optB88-vdW run on C6H6O4 (P21), at 2 GPa finished: electron band mass = 2.01 m_0